Ga vacancy near the interface of SiO2 on the polar faces of GaN, 0.6-Å depth in GaN relative to interface 1, (0001) (Ga-polar) GaN face adjoining SiO2, bonded to 3 N plus 1 O atoms / HSE06 (remark: one site in one model; the carrier is trapped on other atoms nearby; this method missed its lab check) / 69Ga isotropic hyperfine interaction at the main spin-bearing atom, charge state 0 3685.0 MHz
an N vacancy with added H near the interface of HfO2 on GaN(0001), 1.5 Å into the GaN from interface 1, the Ga face, (0001), of GaN against HfO2 / HSE06 (remark: one site in one model; its depth differs with its charge; this method missed its lab check) / 69Ga isotropic hyperfine interaction at the main spin-bearing atom, charge state -1 1037.4 MHz